DFT results

HSE06-D3(BJ) on r2SCAN+rVV10 geometries predicts that a bilayer of BiTeCl (Te-Bi-Cl from the bottom) on BiTeCl (Cl-Bi-Te from the bottom) sliding from AcB CaB to AcB AbC stacking (bottom-up stacking notation, uppercase anions) (remark: not checked against measurements) has a change in the electrostatic potential step (vacuum above minus below) of 62.7 mV and a switchable 2D polarization (half the magnitude of the change in the vertical dipole per area) of 0.278 pC/m.